First-principles data

DFT (PBEsol) gives CaYPTe [R3m] a frequency of the lowest Γ-point optical mode (negative values denote imaginary frequencies) of 112.8 cm⁻¹.

MACE-MPA-0 (machine-learned potential) gives LaGdBiO2 (lanthanum gadolinium bismuth oxide) [P4/mmm, No. 123] a frequency of the lowest Γ-point optical mode (negative values denote imaginary frequencies) of 29.59 cm⁻¹.